Computed values

Task: estimate the rev-vdW-DF2 result for adsorbed MoCl₅ on tetragonal MoSi₂(112) (Si termination, 7.3 H/nm² preadsorbed) (in-plane cell area 1.24 nm²) (remark: the layer rearranges into a higher form than its reference, and a lower one may exist; it may split as it lands).
Answer: shortest Mo-Si distance (adsorbate Mo, surface Si) 2.96 Å, minimum Mo-Mo bond length between adsorbate and surface 3.31 Å, shortest Cl-Si distance (adsorbate Cl, surface Si) 2.21 Å and max. Mo-Cl bond length (adsorbate) 2.48 Å